Calculated properties

According to r2SCAN + one-dimensional multiphonon theory with HSE06 coupling, interstitial C (C_i) in corundum (alumina) (net spin moment: 1 μB for charge +1, 0 μB for charge 0, metastable defect configuration for charge 0) (remark: one charge is never the lowest (negative U); one vibration describes it poorly; depends on where the coupling is taken; such values missed their lab check badly, and real capture can be far faster) has a hole capture cross section by direct multiphonon emission at 300 K for the defect in charge state 0 of 1.5e-19 cm².

At the rev-vdW-DF2//r2SCAN+rVV10 level, the reaction O(surface) + 2 HF(g) → 2 F(surface) + H2O(g) on rearranged form of fluorinated monoclinic HfO2(-111), with F, after replacing 4.6 O per nm² by 2 F each (1.31 nm² cell) (remark: not checked against measurements; a rebuilt layer, which a real surface needn't reach) shows a mean energy of reaction for building up this coverage from zero of -1.17 eV and a mean reaction energy between 3.1 nm⁻² and this coverage of -1.18 eV.

At the optB88-vdW//r2SCAN+rVV10 level, butanethiol adsorbed on (101) surface of α-cristobalite SiO2 with 4.9 Si–H bonds per nm² (slab cell with a surface area of 1.63 nm²) (remark: not checked against measurements) shows a ΔE_ads for the molecularly adsorbed state (negative = stable) of -0.56 eV.

At the transition-state theory on r2SCAN+rVV10 level, trichloro(cyclopentadienyl)hafnium adsorbed on bare Cu(111) (0.88 nm² cell, gas at 10 Pa) shows a log10 of the equilibrium site occupancy (fraction of sites) by the intact molecule at 250 °C, neglecting reactions of -3.4.

According to harmonic transition-state theory on optB88-vdW//rev-vdW-DF2, the decomposition of surface-bound NH2N to surface-bound NHN and hydrogen adatom on Rh(211) (remark: the same calculation in rev-vdW-DF2 missed its lab check on barriers) has a log10(k_1/s⁻¹), forward step, T = 200 °C of 8.1, a log10(k_1/s⁻¹), forward step, T = 300 °C of 8.8, a log10(k_1/s⁻¹), forward step, T = 400 °C of 9.4 and a log10 of the backward rate constant in site⁻¹ s⁻¹ at 300 °C and unit coverages of 4.6.

According to rev-vdW-DF2, Al/Rh-terminated RhAl(110) with adsorbed AlF (remark: this method missed its lab check on binding energies) has a ΔG_ads (harmonic approximation, 200 °C, 10 Pa) of -1.72 eV, a ΔG_ads (harmonic approximation, 300 °C, 10 Pa) of -1.49 eV and a ΔG_ads (harmonic approximation, 400 °C, 10 Pa) of -1.26 eV.

According to HSE06-D3//r2SCAN+rVV10, acetylacetone (enol) adsorbed on amorphous Si3N4 with 4.3 NH2 and 4.3 NH per nm² (molecularly adsorbed at 0.86 per nm²) (remark: not checked against measurements; one small patch, and a learned potential made the glass; the surface is metastable, as it has a lower form) has an energy of adsorption, negative when adsorption is favorable of -0.75 eV.

At the HSE level, a C vacancy near the SiO2/4H-SiC interface, with SiO2 on both polar faces (6.4 Å from the SiO2/4H-SiC(0001) interface (Si face, interface 1), on the SiC side, site bonded to 4 Si) (remark: one site in one model; this method missed its lab check) shows a vertical charge transition level (charge +1 to 0) above the valence-band maximum of 4H-SiC of 2.29 eV, a relaxation energy after the vertical transition from charge +1 to 0 of 0.68 eV, a vertical charge transition level (charge 0 to +1) above the valence-band maximum of 4H-SiC of 0.90 eV, a relaxation energy after the vertical transition from charge 0 to +1 of 0.72 eV and a configuration coordinate displacement ΔQ for the +1/0 transition of 2.2 amu^½ Å.

According to RPBE//rev-vdW-DF2, the reaction Ru(C6H6)(tmm)* + O* → Ru(tmm)* + cyclo[CH(O)CHCHCHCHCH]* on Ru(0001) (tmm: trimethylenemethane) (remark: only an estimate, as no saddle converged) has a reaction barrier referenced to the separately adsorbed reactants of 1.28 eV.

At the LAK + defect scattering theory level, substitutional Cl (Cl_Ti) in the off-centre configuration in orthorhombic titanium disilicide (TiSi2) [Cmcm, #63] (remark: not checked against measurements) shows a direction-averaged residual resistivity per atomic percent in the dilute limit of 99.9 μΩ cm per at.%.

According to PBEsol on rescaled r2SCAN geometries, a free-standing 0.67 nm thick (111) film of Ir [Fm-3m] (3 atomic layers, with 7.8 H atoms/nm² adsorbed in an ordered layer on the top face, 300 K, current along [1-21]) (remark: not checked against measurements) has a Sharvin conductance per width G_Sh/W at a Fermi-level offset of -0.2 eV of 14.6 G₀/nm, a Sharvin conductance per width G_Sh/W at a Fermi-level offset of -0.1 eV of 14.2 G₀/nm, a Sharvin conductance per width G_Sh/W at a Fermi-level offset of +0.1 eV of 13.6 G₀/nm and a Sharvin conductance per width G_Sh/W at a Fermi-level offset of +0.2 eV of 14.7 G₀/nm.

At the PBEsol + Boltzmann transport level, the clean, atomically smooth (110) surface of body-centered cubic molybdenum (primitive surface mesh) (remark: the same calculation in r2SCAN missed its lab check) shows a diffuse scattering fraction 1 - p (0 for specular scattering) of 0.106, a surface-scattering contribution to the resistivity–thickness product per surface, thick-film limit, averaged over current directions of 1.08 μΩ cm nm, a (ρ − ρ_bulk)·d per surface of a thick film, current parallel to [001] of 1.33 μΩ cm nm, a (ρ − ρ_bulk)·d per surface of a thick film, current parallel to [1-10] of 0.84 μΩ cm nm, an unrelaxed 1 − p, with p the Fuchs specularity parameter (0 for specular reflection) of 0.111 and a surface-scattering contribution to the resistivity–thickness product per surface, thick-film limit, for fully diffuse scattering (p = 0) of 10.25 μΩ cm nm.

According to r2SCAN-D4/SMD//B3LYP-D4, aqueous-phase Si–O bond scission in the SiO2 cluster model Si(OH)3-OSi(OH)3 by HO2⁻ without O–O cleavage in the anion (microsolvated by 3 extra waters, 1 mol/L etchant, associative route) (remark: this method missed its lab check) has a Gibbs free energy of the reactant complex relative to the separated reactants at 25 °C of -33.1 kJ mol⁻¹, a ΔG at 25 °C from the separated reactants to the first transition state (Si–O bond formation with hydrogen transfer) of 9.6 kJ mol⁻¹, a ΔG(INT) vs. separated reactants (adduct, 25 °C) of -10.9 kJ mol⁻¹, a Gibbs energy at 25 °C of the second transition state, where the silicon–oxygen bond breaks, referenced to infinitely separated reactants of 26.1 kJ mol⁻¹ and a G(product complex) − G(separated reactants) at 25 °C of -8.8 kJ mol⁻¹.

At the r2SCAN+rVV10 level, SiMe3(NEt2) adsorbed on bare α-MoO3(010) (molecularly adsorbed at 0.77 per nm²) (remark: the gap nearly closes, so it's sensitive to the cell and method; at best metastable, as a reacted form is lower in r2SCAN+rVV10) shows a shortest nonbonded H···O distance between adsorbate H and surface O of 2.39 Å, a largest-magnitude change in Si-N bond length on adsorption (signed) of 0.051 Å and a largest-magnitude change in Si-C bond length on adsorption (signed) of -0.018 Å.

At the r²SCAN level, an O vacancy with added Cl near the interface of amorphous SiO2 on amorphous InGaZnO4 (model 2) (0.5 Å into the amorphous InGaZnO4 from interface 2) (remark: one site in one model; includes a wider rearrangement of the stack; not checked against measurements) shows an energy required to remove the Cl atom to a free neutral atom at fixed defect charge +1 of 5.21 eV.

At the r2SCAN-D4//ωB97X-D3(BJ) level, the gas-phase dissociative electron attachment e⁻ + Mo(NtBu)2(NH2) → Mo(NtBu)(NH2) + NtBu⁻ (remark: not checked against measurements) shows a thermodynamic threshold (T = 0 K) of 4.42 eV.